Computed values

Compound & Space group & Case & Method & Remark & Result \\
\hline
Tl$_4$HgBr$_6$ & P4/mnc & - & r²SCAN+rVV10 & - & r.m.s. amplitude of thermal vibration of Tl along the c-axis at T = 298 K 0.201 angstrom; root-mean-square displacement of thallium perpendicular to the c axis at 298 K 0.176 angstrom; r.m.s. amplitude of thermal vibration of Hg along the c-axis at T = 298 K 0.138 angstrom; root-mean-square displacement of mercury perpendicular to the c axis at 298 K 0.204 angstrom; r.m.s. amplitude of thermal vibration of Br along the c-axis at T = 298 K 0.149 angstrom; root-mean-square displacement of bromine perpendicular to the c axis at 298 K 0.156 angstrom \\
scandium(III) sulfide & C2/c & electron transport & r²SCAN + spin-orbit coupling & - & absolute Seebeck coefficient S(T = 600 K) at doping level N = 1e+18 cm⁻³ -593 μV/K; absolute Seebeck coefficient S(T = 600 K) at doping level N = 1e+19 cm⁻³ -398 μV/K; absolute Seebeck coefficient S(T = 600 K) at doping level N = 1e+20 cm⁻³ -224 μV/K; absolute Seebeck coefficient S(T = 600 K) at doping level N = 1e+21 cm⁻³ -82 μV/K \\
cobalt monogermanide & Pnma & - & DFT-r2SCAN & - & dν/dP of the highest-wavenumber mode 3.3 cm-1/GPa; Gruneisen parameter of the highest phonon mode 1.59; minimum mode Grüneisen parameter γ$_{min}$ (ω ≥ 50 cm-1) 0.5; K$_0$ 146 GPa \\
Ba$_3$Te$_2$Se & P$\bar{3}$m1 & - & r²SCAN+rVV10 & - & per-axis rms displacement of Ba atoms from equilibrium at 298 K 0.108 angstrom; per-axis rms displacement of Te atoms from equilibrium at 298 K 0.109 angstrom; per-axis rms displacement of Se atoms from equilibrium at 298 K 0.110 angstrom \\
Sm₃MnAlS₇ & No. 173 & at 300 K & DFT-r2SCAN & - & a-axis lattice thermal conductivity of a single 100 nm grain 1.1 W m⁻¹ K⁻¹; lattice thermal conductivity κ$_L$ of an individual 100 nm crystallite along the b axis 1.1 W m⁻¹ K⁻¹; c-axis lattice thermal conductivity of a single 100 nm grain 1.7 W m⁻¹ K⁻¹ \\
Ca$_2$PtN$_2$ & I4/mmm & for T = 600 K & DFT-r2SCAN & - & ω at 50% κ$_{ph}$ accumulation (100 nm grains) 76 cm⁻¹; ω at 90% κ$_{ph}$ accumulation (100 nm grains) 222 cm⁻¹ \\
AgMg$_2$InS$_4$ & Cm & - & DFT-r2SCAN & - & max. longitudinal piezo coefficient e 0.74 C/m²; effective d$_{33}$ along the optimum direction 14.5 pC/N; maximum piezoelectric strain constant in shear 19.7 pC/N; absolute hydrostatic piezoelectric constant d$_h$ 3.0 pC/N; maximum g$_{33}$ over all directions 156 mV m/N; largest electromechanical coupling k_t² 7.5 % \\
calcium nitride bromide & R$\bar{3}$m & for T = 600 K & DFT-r2SCAN & - & median MFP of heat-carrying phonons 5.7 nm; median velocity of the phonons responsible for heat conduction 2.9 km s⁻¹; τ$_{median}$ of heat-conducting phonons 2.5 ps \\
Zn2TeSe & R3m & at 300 K & r²SCAN+rVV10 & - & cubic anharmonicity of the forces at classical thermal amplitudes as a percentage of the harmonic term 21; percent of heat-carrying phonon scattering due to four-phonon processes 17; wave-like tunneling share of κ$_L$ in percent 1 \\
copper(II) bromide & C2/m & - & r²SCAN+rVV10 and HSE06 & - & high-frequency dielectric constant 4.80; ionic permittivity 2.26; index of refraction 2.19; birefringence 0.758; sub-bandgap reflectance 0.139; clamped-ion polarisability 10.0 Å³ per formula unit \\
TaW & Imma & - & PBEsol + spin-orbit coupling & - & plasma frequency along the a axis 7.2 eV; b-axis plasma energy 6.8 eV; ω$_p$ (E ∥ c) 6.0 eV \\
Ag$_2$CuAsS$_4$ & I$\bar{4}$ & p-type carriers & r²SCAN + spin-orbit coupling & The undoped crystal's own electrons and holes change the coefficient by 10 μV/K or more up to 10¹⁸ per cm³ at 600 K and up to 10¹⁹ at 900 K, and the second set's often at heavier doping and lower temperature too. Those values, of which some even have their sign reversed, hang on the gap, and on giving electrons and holes the same relaxation time. r2SCAN usually makes a gap too narrow. HSE06 gives these bands a gap of 1.34 eV & absolute Seebeck coefficient S(T = 600 K) at doping level N = 1e+18 cm⁻³ 532 μV/K; absolute Seebeck coefficient S(T = 600 K) at doping level N = 1e+19 cm⁻³ 538 μV/K; absolute Seebeck coefficient S(T = 600 K) at doping level N = 1e+20 cm⁻³ 344 μV/K; absolute Seebeck coefficient S(T = 600 K) at doping level N = 1e+21 cm⁻³ 161 μV/K \\